{"compound": "SrCa3MgIn3", "space_group": "R3m, No. 160", "method": "mBEEF", "D(E) averaged from about 0.4 eV below to about 0.4 eV above E_F [states/eV per atom]": 0.515}
{"compound": "Co3Ni3Cu", "space_group": "P63/m, No. 176", "method": "PBEsol", "lowest zone-center optical phonon frequency (negative if imaginary) [cm^-1]": 140.2}
{"compound": "Y4TaN5(110)", "space_group": "I4, No. 79", "system": "10.5 Å thin film", "method": "HSEsol", "theoretical band gap E_g [eV]": 0.00}
{"compound": "rock-salt gallium nitride", "system": "Cr atom occupying a Ga lattice site, 1 in every 27 substituted", "method": "r2SCAN", "net μ_spin per cell [Bohr magnetons]": 3, "maximum site-projected spin moment [Bohr magnetons]": 2.651}
{"compound": "Lu3ScH4O4Se4", "space_group": "Cm, No. 8", "method": "HSE06", "ΔH_mix relative to LuHOSe (P21/m) and ScHOSe (P21/m) [meV atom⁻¹]": 4.048}
{"compound": "SnF3", "space_group": "C2/c, No. 15", "system": "O atom occupying a F lattice site (site 1 of 3), 1 in every 36 substituted", "method": "HSE06", "theoretical HOMO-LUMO gap [eV]": 1.391, "net μ_spin per cell [Bohr magnetons]": 1, "maximum site-projected spin moment [Bohr magnetons]": 0.444}
{"compound": "Ta3W2", "space_group": "I4/mmm, No. 139", "system": "neutral H interstitial, 25-atom supercell, W-rich conditions", "method": "LAK", "remark": "doubtful: it includes the strain energy of another functional's geometry", "formation energy E_f [eV]": -0.27}
{"compound": "Ti3VC2Sb2", "space_group": "P3m1", "method": "PBEsol", "remark": "without LO-TO splitting", "ω_max(Γ) [cm^-1]": 642}
{"compound": "Pd7Au", "space_group": "Fm-3m", "system": "Zn substituting for Pd (next to 2 Au and 10 Pd), 1 in 28", "method": "PBEsol", "substitution energy [eV]": -1.41}
{"compound": "URu2Si2", "space_group": "I4/mmm, No. 139", "method": "PBEsol", "remark": "not the ground state", "net magnetization [Bohr magnetons per atom]": 0.29}
{"compound": "Sr2CdO3", "space_group": "Imm2", "system": "neutral Cd interstitial, 30-atom cell, from the pure elements", "method": "PBEsol", "remark": "doubtful", "formation energy E_f [eV]": 3.15}
{"compound": "MnCoPdNi", "space_group": "P42/mmc, No. 131", "system": "neutral antisite Mn on the Co sublattice, supercell of 32 atoms", "method": "PBEsol", "mean outward relaxation of the nearest neighbours around the defect [Å]": 0.035, "largest atomic shift in the host crystal [Å]": 0.104}